DFT results

crystal & symmetry & system & functional & remark & result \\
\hline
HfZrMoZn & F-43m & - & GGA-PBEsol & - & bulk elastic modulus 146 GPa \\
(112̄0) NiPtBi₂ surface & P3̄m1 & 10.7 Å slab & mBEEF & - & work function φ 4.47 eV \\
VIr₅ & Cmmm & - & rMS-RPBEl & - & density of electronic states g(E) within roughly 0.2 eV on either side of the Fermi level 0.617 states/eV per atom \\
(100) Ca₂Ir₂Ni surface & Immm & 10.8 Å slab & GGA-PBEsol & doubtful & density of electronic states g(E) within roughly 0.2 eV on either side of the Fermi level 0.812 states/eV per atom \\
Ga₂AlAs₂Sb & Pm & neutral missing As atom (site 4 of 4), relative to the pure elements, supercell of 24 atoms & HSE & doubtful: it includes the strain energy of another functional's geometry & ΔEf 3.78 eV \\
Heusler Co₂FeSi & - & Fe-site Cd, site fraction 1/8 & r²SCAN & - & density of electronic states g(E) within roughly 0.4 eV on either side of the Fermi level 0.187 states/eV per atom; spin polarisation near the Fermi level 62.09 %; total spin moment per cell 42 Bohr magnetons; maximum spin magnetic moment on a single atom 3.085 Bohr magnetons \\
Zr2SSe3 & - & Cl substituting for Se (site 3 of 3) in a sheet, 1 in 18 & HSE & - & computed E_LUMO − E_HOMO 0.000 eV \\
SiGeO₄ & Cmmm & neutral missing O atom (next to 1 Ge and 2 Si), 24-atom simulation cell & HSEsol & - & computed widest band gap in the vicinity of the Fermi level 4.506 eV; computed E_LUMO − E_HOMO 4.506 eV \\
Hf₃PTe₃ & P2₁/m & - & HSE & - & computed energy band gap 0.00 eV \\
Nb₄VN₅ & P6̄m2 & neutral missing N atom (site 1 of 3), relative to the pure elements, supercell of 40 atoms & r2SCAN+rVV10 & - & ΔEf 4.89 eV \\
Ti6V7 & R-3m & - & GGA-PBEsol & - & density of electronic states g(E) within roughly 0.4 eV on either side of the Fermi level 1.801 states/eV per atom \\
Ta2Rh2In & - & (001) film, about 8 Å thick (on the ordered crystal's own axes), with Mo for the outermost Ta & HSE & - & density of electronic states g(E) within roughly 0.2 eV on either side of the Fermi level 1.126 states/eV per atom \\
(112̄0) Ba₂Zn₂O₂SeTe surface & P3m1 & 6.3 Å slab & GGA-PBEsol & - & computed energy band gap 2.20 eV \\
(010) In₂Ga₃PAs₄ surface & Imm2 & 10.2 Å slab & HSE & - & computed energy band gap 1.20 eV \\
Sc₂GeTe & P6₃/mmc & Ge-site P, site fraction 1/8 & BEEF-vdW & doubtful: it includes the strain energy of another functional's geometry & energy of substitution -1.60 eV \\
HfZr₃Co₄Ni₄In₄ & P4̄3m & - & SevenNet-l3i5 (machine-learned potential) & - & bulk elastic modulus 141 GPa \\
NaAgInGaTe4 & I-4 & - & GGA-PBEsol & - & mean atomic volume 33.2 Å3/atom \\
Ti₃Ta₄NbC₄ & P3m1 & neutral missing Nb atom, relative to the pure elements, supercell of 48 atoms & r²SCAN & - & ΔEf 4.93 eV \\
Ca4Mg & I4/m & (110) surface, 20.3 Å film & HISS & - & computed energy band gap 0.00 eV \\
NbAu₂ & P6/mmm & Au-site Zn, site fraction 1/18 & r2SCAN+SOC & - & density of electronic states g(E) within roughly 0.4 eV on either side of the Fermi level 0.422 states/eV per atom \\
(311) Ag surface & - & 9.8 Å slab & HSE & - & density of electronic states g(E) within roughly 0.2 eV on either side of the Fermi level 0.235 states/eV per atom \\
(110) Hf₄C₃N surface & P4/mmm & 4.6 Å slab & GGA-PBEsol & - & surface energy 2.05 J/m2 \\
Ti₈Ni₂CuAg & I4/mmm & - & vdW-DF-cx & - & density of electronic states g(E) within roughly 0.4 eV on either side of the Fermi level 0.785 states/eV per atom \\
Nb5Si3 & P63/mcm & Ni substituting for Si, 1 in 12 & optPBE-vdW & - & density of electronic states g(E) within roughly 0.4 eV on either side of the Fermi level 0.711 states/eV per atom \\